When the first intermediate of oxidative wet etching of GaP by H2O2, modelled as aqueous oxidation of the Ga-P bond of the cluster GaCl2(H2O)-PH2 (3 further explicit waters, etchant at 1 mol/L, multistep oxidation; at this point: with the bond whole and no new group other than water on the metal) is calculated with B3LYP-D4/C-PCM, the r(Ga–P_leaving) is 2.631 Å.